{"formula": "sodium copper mercury sulfide Na4Cu2Hg2S5", "sg": "Fmm2", "xc": "r²SCAN", "magnetization M [μ_B/atom]": 0.0}
{"formula": "yttrium rhodium boride Y2Rh5B2", "sg": "Pbam", "xc": "r²SCAN", "magnetization M [μ_B/atom]": 0.0}
{"formula": "MgAu2Sn3Bi3 intermetallic", "sg": "R3m", "xc": "r²SCAN", "magnetization M [μ_B/atom]": 0.0}
{"formula": "PdBe2 intermetallic", "sg": "Pnma", "xc": "r²SCAN", "magnetization M [μ_B/atom]": 0.0}